DFT results

* AuPdSn (I4mm): HSE06 enthalpy of formation -0.37 eV per atom
* B6Hf2Ti (P6/mmm): PET-OMat-S (machine-learned potential) enthalpy of formation -0.99 eV per atom
* Mo2Ta2V (R-3m): BLYP enthalpy of formation -0.10 eV per atom
* GaInSe2 (C2/c): LDA (remark: doubtful) enthalpy of formation -0.50 eV per atom